Crystal  Case  Functional  Remark  Vacuum level on the side nearer the dopants minus the valence band edge energy [eV]  E$_{vac}$ − E$_{VBM}$ at the far surface [eV]  Electron affinity E$_{ea}$ of the film face nearer the dopant atoms [eV]  Depth of the conduction band minimum below the vacuum level of the far face [eV]  Calculated E$_{gap}$ (counting any surface states) [eV]
freestanding ZrO$_2$ membrane with (101) faces and 6 cation layers, derived from the tetragonal P42/nmc polymorph  indexed on a 3.6 × 3.6 × 5.2 Å cell, bare, doped with 1 Ba for Zr and 1 O vacancy per 45 Å² cell, dopants in the outermost cation layer  one-shot HSE06 on r2SCAN+rVV10 orbitals and geometries  not checked against measurements; the k-mesh can miss a band edge  6.45  7.69  1.16  2.40  5.3